First-principles data

Formula  Functional  Zn-O distance (new bond in the first product) [Å]  Zn-O Mayer bond order (new bond in the first product)  Hirshfeld charge on the Zn in the first product [e]  H-C distance (new bond in the second product) [Å]  H-C Mayer bond order (new bond in the second product)
reaction of Zn(C2H5)(OH) with H2O to form Zn(OH)2 and C2H6 in the gas phase  ωB97X-D3(BJ)  1.77  1.05  0.62  1.10  0.98